{"formula": "monoclinic AgIrTe4", "sg": "P2/m, no. 10", "xc": "r2SCAN+rVV10", "interband ε2 (3 eV)": 16, "interband ε2 (5 eV)": 7.1}
{"formula": "hexagonal Ga2Ni3Y", "sg": "P6/mmm, no. 191", "xc": "DFT (r2SCAN)", "interband ε2 (3 eV)": 11, "interband ε2 (5 eV)": 7.7}
{"formula": "rock-salt BiTm", "xc": "r2SCAN+rVV10", "interband ε2 (3 eV)": 13, "interband ε2 (5 eV)": 11}
{"formula": "hexagonal AgBaBi", "sg": "P63/mmc, no. 194", "xc": "r2SCAN+rVV10", "interband ε2 (0.5 eV)": 4.7, "interband ε2 (0.75 eV)": 4.8, "interband ε2 (1 eV)": 5.7, "interband ε2 (1.25 eV)": 7.5, "interband ε2 (1.5 eV)": 7.3, "interband ε2 (2 eV)": 22}
{"formula": "LaNiRhSnAs", "sg": "P4/nmm", "xc": "DFT (r2SCAN)", "interband ε2 (3 eV)": 10, "interband ε2 (5 eV)": 7.6}
{"formula": "Sr2LaAl9", "sg": "R-3m", "xc": "DFT (r2SCAN)", "interband ε2 (3 eV)": 17, "interband ε2 (5 eV)": 4.6}
{"formula": "monoclinic GeLa2Pd", "sg": "P21/m, no. 11", "xc": "DFT (r2SCAN)", "interband ε2 (0.5 eV)": 46, "interband ε2 (0.75 eV)": 32, "interband ε2 (1 eV)": 29, "interband ε2 (1.25 eV)": 22, "interband ε2 (1.5 eV)": 20, "interband ε2 (2 eV)": 17}
{"formula": "cubic Al7Zr", "sg": "Fm-3m, no. 225", "xc": "DFT (r2SCAN)", "interband ε2 (0.5 eV)": 159, "interband ε2 (0.75 eV)": 88, "interband ε2 (1 eV)": 85, "interband ε2 (1.25 eV)": 40, "interband ε2 (1.5 eV)": 30, "interband ε2 (2 eV)": 18}
{"formula": "hexagonal NiSc2", "sg": "P-62m, no. 189", "xc": "DFT (r2SCAN)", "interband ε2 (3 eV)": 19, "interband ε2 (5 eV)": 5.8}
{"formula": "orthorhombic Mg2Zn5", "sg": "Ibam, no. 72", "xc": "DFT (r2SCAN)", "interband ε2 (0.5 eV)": 145, "interband ε2 (0.75 eV)": 83, "interband ε2 (1 eV)": 46, "interband ε2 (1.25 eV)": 39, "interband ε2 (1.5 eV)": 34, "interband ε2 (2 eV)": 34}
{"formula": "tetragonal Al2GeNi5", "sg": "I4/mmm, no. 139", "xc": "DFT (r2SCAN)", "interband ε2 (0.5 eV)": 56, "interband ε2 (0.75 eV)": 58, "interband ε2 (1 eV)": 60, "interband ε2 (1.25 eV)": 35, "interband ε2 (1.5 eV)": 23, "interband ε2 (2 eV)": 17}
{"formula": "cubic AgCo4Zr", "sg": "F-43m, no. 216", "xc": "DFT (r2SCAN)", "interband ε2 (3 eV)": 14, "interband ε2 (5 eV)": 8.3}
{"formula": "trigonal N4O2Ti9", "sg": "P-3c1, no. 165", "xc": "DFT (r2SCAN)", "interband ε2 (0.5 eV)": 42, "interband ε2 (0.75 eV)": 37, "interband ε2 (1 eV)": 34, "interband ε2 (1.25 eV)": 31, "interband ε2 (1.5 eV)": 25, "interband ε2 (2 eV)": 18}
{"formula": "monoclinic Ca4GaIr", "sg": "C2/c, no. 15", "xc": "DFT (r2SCAN)", "interband ε2 (0.5 eV)": 60, "interband ε2 (0.75 eV)": 50, "interband ε2 (1 eV)": 35, "interband ε2 (1.25 eV)": 26, "interband ε2 (1.5 eV)": 20, "interband ε2 (2 eV)": 12}
{"formula": "CuAl2-type BMn2", "xc": "DFT (r2SCAN)", "interband ε2 (0.5 eV)": 46, "interband ε2 (0.75 eV)": 45, "interband ε2 (1 eV)": 39, "interband ε2 (1.25 eV)": 40, "interband ε2 (1.5 eV)": 31, "interband ε2 (2 eV)": 29}
{"formula": "tetragonal Ag2CuSb", "sg": "P4/mmm, no. 123", "xc": "DFT (r2SCAN)", "interband ε2 (3 eV)": 13, "interband ε2 (5 eV)": 5.5}
{"formula": "Hf5Sb", "sg": "C2/m", "xc": "DFT (r2SCAN)", "interband ε2 (0.5 eV)": 60, "interband ε2 (0.75 eV)": 47, "interband ε2 (1 eV)": 41, "interband ε2 (1.25 eV)": 33, "interband ε2 (1.5 eV)": 28, "interband ε2 (2 eV)": 22}
{"formula": "orthorhombic Au6CaMg2", "sg": "Immm, no. 71", "xc": "DFT (r2SCAN)", "interband ε2 (0.5 eV)": 69, "interband ε2 (0.75 eV)": 35, "interband ε2 (1 eV)": 27, "interband ε2 (1.25 eV)": 25, "interband ε2 (1.5 eV)": 20, "interband ε2 (2 eV)": 14}
{"formula": "Ag2Zn5Ga4", "sg": "C2/m", "xc": "DFT (r2SCAN)", "interband ε2 (3 eV)": 10, "interband ε2 (5 eV)": 2.3}
{"formula": "IrPd4In5", "sg": "P4/mmm", "xc": "DFT (r2SCAN)", "interband ε2 (0.5 eV)": 51, "interband ε2 (0.75 eV)": 22, "interband ε2 (1 eV)": 15, "interband ε2 (1.25 eV)": 7.9, "interband ε2 (1.5 eV)": 6.2, "interband ε2 (2 eV)": 8.3}
{"formula": "orthorhombic AuGa3Hf4", "sg": "Pmm2, no. 25", "xc": "DFT (r2SCAN)", "interband ε2 (3 eV)": 9.7, "interband ε2 (5 eV)": 9.6}
{"formula": "monoclinic AuPt2Zn6", "sg": "C2/m, no. 12", "xc": "DFT (r2SCAN)", "interband ε2 (3 eV)": 9.9, "interband ε2 (5 eV)": 7.0}
{"formula": "tetragonal As2CuY", "sg": "P4/nmm, no. 129", "xc": "DFT (r2SCAN)", "interband ε2 (3 eV)": 13, "interband ε2 (5 eV)": 7.6}
{"formula": "rhombohedral BPd6Y2", "sg": "R-3m, no. 166", "xc": "DFT (r2SCAN)", "interband ε2 (0.5 eV)": 41, "interband ε2 (0.75 eV)": 57, "interband ε2 (1 eV)": 26, "interband ε2 (1.25 eV)": 18, "interband ε2 (1.5 eV)": 17, "interband ε2 (2 eV)": 22}